1. CuPt-ordered InP0.5As0.5 (No. 160): DFT (PBEsol) atomic volume 26.6 Å³ per atom
2. AlBP2 (P-6m2): PBE+D3(BJ) atomic volume 19.4 Å³ per atom
3. CuCd (Pm-3m), +1% biaxial strain in the (001) plane: optB88-vdW atomic volume 16.4 Å³ per atom
4. ordered Sn0.5Ge0.25Si0.25 (No. 12), +3% biaxial strain parallel to (100): DFT (PBE) atomic volume 30.0 Å³ per atom
5. WNbGe2Si2 (No. 99): SCAN atomic volume 14.7 Å³ per atom
6. ordered Co2Hf0.5Zr0.5Si2 (No. 12): PET-OMAD-S (machine-learned potential) atomic volume 13.1 Å³ per atom
7. ReSSe (No. 156): PBE+D3(BJ) atomic volume 17.9 Å³ per atom
8. ordered TiPtGe0.5Si0.5 (No. 160), +0.8% biaxial strain parallel to (0001): DFT (PBE) atomic volume 17.7 Å³ per atom